At the r²SCAN level, an In atom (bonded to 6 O; to 5 O without the defect; 3.97 Å from the defect) at an O vacancy (charge +2; the missing O was bonded to 1 In, 2 Ga and 1 Zn; nearest metals Zn at 2.0 Å, In at 2.1 Å, Ga at 2.2 Å, Ga at 2.3 Å and In at 3.7 Å) in a-In–Ga–Zn–O with cation ratio In:Ga:Zn = 3:1:2 (remark: such values missed their lab check, which had only other elements; a learned potential made the glass; includes a lasting rearrangement of the glass) shows a quadrupole coupling C_Q of ¹¹⁵In of -413 MHz and a field-gradient asymmetry η of 0.26. According to r²SCAN, B migration by the interstitial mechanism in Cu (space group Fm-3m) (path: the lowest for long-range travel) has a migration barrier of 0.94 eV. At the r²SCAN+rVV10 level, Dy-doped tetragonal (P42/nmc) Hf0.5Zr0.5O2 with Dy on 6.25% of cation sites and compensating vacancies on 1.56% of O sites (0 GPa, Hf15Zr15Dy2O63 quasirandom supercell, single configuration) (remark: not checked against measurements) shows a mean optical permittivity of 4.89. At the DD-RSH-CAM level, carbon incorporated on the oxygen sublattice (CO) in rutile O2Sn (space group #136) (remark: the host's gap may be too wide) shows a transition level above valence band (+4/+3) of 3.00 eV and a transition level below conduction band (+4/+3) of 1.14 eV.